Calculated properties

Compound & Space group & Case & Method & Remark & Result \\
\hline
InGaZnO$_4$ in a low-density amorphous state at 5.53 g/cm³ & - & O atom (neighbours Zn at 1.86 Å (which has 3 O), In at 2.03 Å (4 O), In at 2.19 Å (6 O); 2.82 Å from the defect) at an O vacancy (charge +2; the missing O was bonded to 2 In and 1 Ga; nearest metals In at 2.4 Å, In at 2.5 Å, Ga at 2.9 Å, Ga at 3.0 Å and Zn at 3.1 Å) & HSE06 ΔSCF on r²SCAN geometries & not checked against measurements; a learned potential made the glass; without the cell's charged background, about 0.2 eV higher per unit of positive charge & core-level O 1s binding-energy shift (relative to its element's mean in the defect-free film) 0.44 eV \\
Al$_2$O$_3$ on InGaZn$_4$O$_7$ (both amorphous) & - & O atom (bonded to 1 Si at 1.65 Å, 1 Ga at 1.90 Å and 1 Zn at 2.17 Å; bonded to the added Si; 3.9 Å into the amorphous InGaZn4O7 from the interface) at Si on Zn's site with added H (charge +1; 2.6 Å into the amorphous InGaZn4O7 from the interface) in a stack & HSE06 ΔSCF & atoms' shifts narrowly missed their lab check; one small model of the interface; includes a wider rearrangement of the stack & core-level O 1s binding-energy shift (relative to the same atom without the defect) 2.13 eV \\
α-cristobalite SiO$_2$ (101) with silanol number α$_{OH}$ = 4.9 nm⁻² (single silanols) & - & O atom (in C9H17HfN2O3; bonded to 2 O) of the adsorbed product of the step O-Hf(C5H5)(NMe2)2* + O3 → O-Hf(NMe2)2(C5H5O3)* (earlier: HfCp(NMe2)3 binds at O-H and loses NMe2 as HNMe2), coverage 0.61 per nm² & r²SCAN ΔSCF on r²SCAN+rVV10 geometries & not checked against measurements; the product may have lower forms; less sure, as electrons probably drifted into a level that the hole pulls down & core-level O 1s binding-energy shift (relative to O bonded to 2 O in gaseous O3) -7.35 eV; final-state (screening) part of the O 1s shift (relative to O bonded to 2 O in gaseous O3) -2.48 eV \\
amorphous Si3N4 with 4.3 NH2 and 4.3 NH per nm² & - & O atom (bonded to N and Si of the surface) of adsorbed atomic O, coverage 0.86 per nm² & PBEsol ΔSCF on r²SCAN+rVV10 geometries & not checked against measurements; one small patch, and a learned potential made the glass; the surface is metastable, as it has a lower form; a bond of the surface opens; less sure, as electrons probably drifted into a level that the hole pulls down & core-level O 1s binding-energy shift (relative to O bonded to 2 H in gaseous H2O) -3.93 eV \\
m-HfO$_2$(001) on a-SiO$_2$ & - & O atom (bonded to 1 H at 0.97 Å and 2 Si at 1.74 to 1.75 Å; bonded to the added H; 6.3 Å into the amorphous SiO2 from the interface) at interstitial H (charge +1; 6.7 Å into the amorphous SiO2 from the interface) in a stack & HSE06 ΔSCF & atoms' shifts narrowly missed their lab check; one small model of the interface; includes this model's interface dipole & core-level O 1s binding-energy shift (relative to the mean line inside the monoclinic HfO2 without the defect) 5.89 eV \\
amorphous 1:4:1 indium-gallium-zinc oxide & - & O atom (neighbours Ga at 1.82 Å (which has 4 O), Ga at 1.88 Å (4 O), Zn at 1.99 Å (4 O); H at 2.27 Å; 2.27 Å from the defect) at interstitial H (charge -1; as H on metal; nearest metals Ga at 1.6 Å, Ga at 1.7 Å, Ga at 2.9 Å, Ga at 3.1 Å and Ga at 3.2 Å) & HSE06 ΔSCF on r²SCAN geometries & not checked against measurements; a learned potential made the glass; usually not the lowest form at this charge; without the cell's charged background, about 0.2 eV higher per unit of positive charge & core-level O 1s binding-energy shift (relative to its element's mean in the defect-free film) -0.68 eV \\
hexagonal La$_2$O$_3$ & No. 164 & Ge-for-La substitution (Ge$_{La}$), charge +1, atom: O with 1 Ge at 1.78 Å and 3 La at 2.59 to 2.80 Å, 1.8 Å from the defect & PBEsol ΔSCF on r²SCAN geometries & such values missed their lab check & core-level O 1s binding-energy shift (relative to the same site in the perfect crystal) 1.18 eV; core-level O 1s binding-energy shift (relative to the mean over O's sites in the perfect crystal) 1.31 eV \\
amorphous SiO2 on rutile SnO2(101) & - & O atom (bonded to 2 Si at 1.63 to 1.65 Å with an angle of 146°; 0.3 Å into the amorphous SiO2 from the interface) in a stack & HSE06 ΔSCF & atoms' shifts narrowly missed their lab check; one small model of the interface; includes this model's interface dipole & core-level O 1s binding-energy shift (relative to the mean line inside the rutile SnO2) 1.35 eV \\